First-principles data

SnSiSe4 in Fmm2, #42 was studied in DFT (PBE), where its ΔE_f equals -0.30 eV per atom. Within SevenNet-0 (machine-learned potential), La2BiAlO6 in P4/mmm, #123 (remark: without LO-TO splitting) is found to have a top zone-centre optical mode of 728 1/cm.